Computed values

| Compound | Case | Functional | Remark | Initial-state Zn 1s binding-energy shift (relative to its element's mean in the defect-free film) [eV] | Initial-state Zn 1s binding-energy shift (relative to the same atom without the defect) [eV] |
|---|---|---|---|---|---|
| a-In-Zn-O (cation ratio In:Zn = 1:2) | Zn atom (bonded to 4 O; 2.44 Å from the defect) at an O vacancy holding two H (charge +2; as one H on metal and a hydroxyl; the missing O was bonded to 2 In and 2 Zn; nearest metals Zn at 2.0 Å, In at 2.1 Å, In at 2.6 Å, Zn at 3.0 Å and Zn at 3.0 Å) | r2SCAN | not checked against measurements; a learned potential made the glass; without the cell's charged background, about 0.2 eV higher per unit of positive charge; with the core hole its sign may differ | 0.58 | 0.12 |
| a-In-Zn-O (cation ratio In:Zn = 1:1) | Zn atom (bonded to 4 O; 2.60 Å from the defect) at interstitial H (charge +1; as a hydroxyl; nearest metals In at 2.6 Å, Zn at 2.6 Å, In at 2.7 Å, In at 2.9 Å and In at 3.0 Å) | r2SCAN | not checked against measurements; a learned potential made the glass; includes a lasting rearrangement of the glass; without the cell's charged background, about 0.2 eV higher per unit of positive charge; with the core hole its sign may differ | -0.26 | 0.26 |
| a-In-Zn-O (cation ratio In:Zn = 1:5) | Zn atom (bonded to 3 O and 1 H; to 4 O without the defect; 1.75 Å from the defect) at an O vacancy holding one H (charge +1; as H on metal; the missing O was bonded to 4 Zn; nearest metals Zn at 1.8 Å, Zn at 1.8 Å, Zn at 2.4 Å, Zn at 2.9 Å and Zn at 3.1 Å) | r2SCAN | not checked against measurements; a learned potential made the glass; without the cell's charged background, about 0.2 eV higher per unit of positive charge; with the core hole its sign may differ | 0.15 | 0.15 |
| amorphous InGaZnO₄ cooled from the melt at 270 K/ps | Zn atom (bonded to 4 O and 1 H; to 4 O without the defect; 2.10 Å from the defect) at interstitial H (charge -1; as H on metal; nearest metals Zn at 1.7 Å, In at 2.0 Å, Zn at 2.1 Å, Ga at 2.7 Å and Ga at 3.4 Å) | r2SCAN | not checked against measurements; a learned potential made the glass; usually not the lowest form at this charge; without the cell's charged background, about 0.2 eV higher per unit of positive charge; with the core hole its sign may differ | -0.07 | 0.06 |
| amorphous mixed oxide of indium, gallium and zinc in the atomic proportions 4:2:3 | Zn atom (bonded to 4 O; 3.77 Å from the defect) at an O vacancy holding one H (charge +1; as H on metal; the missing O was bonded to 1 In, 1 Ga and 1 Zn; nearest metals Ga at 1.9 Å, Zn at 2.3 Å, In at 2.6 Å, Zn at 3.0 Å and In at 3.5 Å) | r2SCAN | not checked against measurements; a learned potential made the glass; without the cell's charged background, about 0.2 eV higher per unit of positive charge; with the core hole its sign may differ | 0.10 | 0.01 |
| a-Ga-Zn-O (cation ratio Ga:Zn = 1:5) | Zn atom (bonded to 4 O; 2.61 Å from the defect) at interstitial H (charge +1; as a hydroxyl; nearest metals Zn at 2.4 Å, Zn at 2.6 Å, Zn at 2.6 Å, Zn at 2.6 Å and Zn at 2.7 Å) | r2SCAN | not checked against measurements; a learned potential made the glass; without the cell's charged background, about 0.2 eV higher per unit of positive charge; with the core hole its sign may differ | 0.42 | 0.30 |
| amorphous mixed oxide of indium, gallium and zinc in the atomic proportions 1:1:4 | Zn atom (bonded to 4 O; to 5 O without the defect; 2.59 Å from the defect) at interstitial H (charge -1; as a hydroxyl; nearest metals Zn at 2.4 Å, Zn at 2.6 Å, Zn at 2.6 Å, Ga at 2.7 Å and In at 2.7 Å) | r2SCAN | not checked against measurements; a learned potential made the glass; the structure isn't a minimum in HSE06; it may ionize in a larger cell; metals trap two of the electrons, and in HSE06 such forms are almost never as stable as charge +1; without the cell's charged background, about 0.2 eV higher per unit of positive charge; with the core hole its sign may differ | -0.21 | -0.15 |
| amorphous mixed oxide of indium, gallium and zinc in the atomic proportions 2:1:2 | Zn atom (bonded to 3 O; to 4 O without the defect; 2.40 Å from the defect) at interstitial H (charge -1; as a hydroxyl; nearest metals Zn at 2.3 Å, Zn at 2.4 Å, In at 2.5 Å, In at 2.7 Å and In at 3.3 Å) | r2SCAN | not checked against measurements; a learned potential made the glass; metals trap two of the electrons, and in HSE06 such forms are almost never as stable as charge +1; includes a lasting rearrangement of the glass; without the cell's charged background, about 0.2 eV higher per unit of positive charge; with the core hole its sign may differ | 0.59 | 0.49 |
| a-In-Zn-O (cation ratio In:Zn = 2:1) | Zn atom (bonded to 4 O; 3.42 Å from the defect) at an O vacancy holding one H (charge +1; as H on metal; the missing O was bonded to 2 In and 2 Zn; nearest metals In at 2.1 Å, Zn at 2.2 Å, Zn at 2.6 Å, In at 2.6 Å and Zn at 3.3 Å) | r2SCAN | not checked against measurements; a learned potential made the glass; without the cell's charged background, about 0.2 eV higher per unit of positive charge; with the core hole its sign may differ | -0.14 | -0.05 |
| a-Ga-Zn-O (cation ratio Ga:Zn = 5:1) | Zn atom (bonded to 4 O; 3.47 Å from the defect) at interstitial H (charge -1; as a hydroxyl; nearest metals Ga at 2.4 Å, Ga at 2.4 Å, Zn at 2.9 Å, Ga at 2.9 Å and Ga at 3.3 Å) | r2SCAN | not checked against measurements; a learned potential made the glass; metals trap two of the electrons, and in HSE06 such forms are almost never as stable as charge +1; without the cell's charged background, about 0.2 eV higher per unit of positive charge; with the core hole its sign may differ | 0.20 | 0.11 |
| a-In-Zn-O (cation ratio In:Zn = 1:3) | Zn atom (bonded to 4 O; 3.59 Å from the defect) at an O vacancy holding one H (charge -1; as H on metal; the missing O was bonded to 1 In and 3 Zn; nearest metals Zn at 1.5 Å, Zn at 1.8 Å, In at 2.0 Å, Zn at 2.5 Å and Zn at 3.1 Å) | r2SCAN | not checked against measurements; a learned potential made the glass; it may ionize in a larger cell; metals trap two of the electrons, and in HSE06 such forms are almost never as stable as charge +1; without the cell's charged background, about 0.2 eV higher per unit of positive charge; with the core hole its sign may differ | -0.03 | -0.04 |
| amorphous In-Ga-Zn oxide (In:Ga:Zn = 3:1:2) | Zn atom (bonded to 4 O; 3.69 Å from the defect) at an O vacancy holding one H (charge +1; as H on metal; the missing O was bonded to 4 In; nearest metals In at 2.1 Å, In at 2.3 Å, In at 2.3 Å, In at 2.5 Å and Ga at 3.5 Å) | r2SCAN | not checked against measurements; a learned potential made the glass; without the cell's charged background, about 0.2 eV higher per unit of positive charge; with the core hole its sign may differ | -0.35 | 0.02 |
| amorphous mixed oxide of indium, gallium and zinc in the atomic proportions 5:1:3 | Zn atom (bonded to 4 O; 2.95 Å from the defect) at an O vacancy holding one H (charge +1; as H on metal; the missing O was bonded to 1 Ga and 2 Zn; nearest metals Ga at 1.8 Å, Zn at 2.0 Å, Zn at 2.3 Å, Zn at 2.9 Å and Zn at 3.2 Å) | r2SCAN | not checked against measurements; a learned potential made the glass; without the cell's charged background, about 0.2 eV higher per unit of positive charge; with the core hole its sign may differ | 0.03 | 0.05 |
| a-Ga-Zn-O (cation ratio Ga:Zn = 1:2) | Zn atom (bonded to 4 O; 3.73 Å from the defect) at interstitial H (charge -1; as a hydroxyl; nearest metals Ga at 2.3 Å, Zn at 2.3 Å, Zn at 2.4 Å, Zn at 2.6 Å and Zn at 2.7 Å) | r2SCAN | not checked against measurements; a learned potential made the glass; metals trap two of the electrons, and in HSE06 such forms are almost never as stable as charge +1; includes a lasting rearrangement of the glass; without the cell's charged background, about 0.2 eV higher per unit of positive charge; with the core hole its sign may differ | -0.71 | -0.53 |
| amorphous mixed oxide of indium, gallium and zinc in the atomic proportions 1:2:1 | Zn atom (neighbours O at 1.91, 1.94, 1.96 and 2.15 Å; nearest metal Ga at 2.90 Å; 3.14 Å from the defect) at an O vacancy (charge +2; the missing O was bonded to 3 Ga; nearest metals Ga at 2.0 Å, Ga at 2.1 Å, Ga at 2.2 Å, Zn at 2.7 Å and Zn at 3.1 Å) | r2SCAN | not checked against measurements; a learned potential made the glass; without the cell's charged background, about 0.2 eV higher per unit of positive charge; with the core hole its sign may differ | -0.13 | -0.47 |
| amorphous mixed oxide of indium, gallium and zinc in the atomic proportions 1:1:2 | Zn atom (bonded to 4 O; 3.61 Å from the defect) at interstitial H (charge +1; as a hydroxyl; nearest metals Ga at 2.3 Å, Zn at 2.4 Å, Zn at 2.5 Å, Zn at 2.6 Å and In at 3.1 Å) | r2SCAN | not checked against measurements; a learned potential made the glass; without the cell's charged background, about 0.2 eV higher per unit of positive charge; with the core hole its sign may differ | -0.52 | 0.08 |
| amorphous mixed oxide of indium, gallium and zinc in the atomic proportions 2:1:1 | Zn atom (neighbours O at 1.98, 2.00, 2.11, 2.14 and 2.24 Å; nearest metal Ga at 2.85 Å; 2.56 Å from the defect) at interstitial H (charge +1; as a hydroxyl; nearest metals Ga at 2.4 Å, In at 2.5 Å, Zn at 2.6 Å, In at 2.6 Å and Zn at 3.0 Å) | r2SCAN | not checked against measurements; a learned potential made the glass; without the cell's charged background, about 0.2 eV higher per unit of positive charge; with the core hole its sign may differ | -0.04 | -0.17 |
| amorphous In-Ga-Zn oxide (In:Ga:Zn = 1:3:6) | Zn atom (bonded to 4 O; 3.88 Å from the defect) at an O vacancy holding one H (charge -1; as H on metal; the missing O was bonded to 1 Ga and 3 Zn; nearest metals Zn at 1.4 Å, Zn at 1.4 Å, Zn at 1.6 Å, Zn at 3.4 Å and Zn at 3.4 Å) | r2SCAN | not checked against measurements; a learned potential made the glass; metals trap two of the electrons, and in HSE06 such forms are almost never as stable as charge +1; without the cell's charged background, about 0.2 eV higher per unit of positive charge; with the core hole its sign may differ | -0.25 | -0.13 |
| amorphous In-Ga-Zn oxide (In:Ga:Zn = 5:1:6) | Zn atom (bonded to 3 O; to 5 O without the defect; 3.32 Å from the defect) at interstitial H (charge -1; as a hydroxyl; nearest metals Zn at 2.3 Å, Zn at 2.3 Å, Zn at 2.5 Å, In at 2.6 Å and Ga at 2.7 Å) | r2SCAN | not checked against measurements; a learned potential made the glass; it may ionize in a larger cell; metals trap two of the electrons, and in HSE06 such forms are almost never as stable as charge +1; includes a lasting rearrangement of the glass; without the cell's charged background, about 0.2 eV higher per unit of positive charge; with the core hole its sign may differ | 0.70 | 0.48 |
| amorphous mixed oxide of indium, gallium and zinc in the atomic proportions 2:2:1 | Zn atom (bonded to 5 O; 3.37 Å from the defect) at interstitial H (charge -1; as H on metal; nearest metals In at 1.9 Å, In at 2.0 Å, Ga at 2.8 Å, Ga at 3.0 Å and In at 3.3 Å) | r2SCAN | not checked against measurements; a learned potential made the glass; usually not the lowest form at this charge; without the cell's charged background, about 0.2 eV higher per unit of positive charge; with the core hole its sign may differ | 0.03 | 0.10 |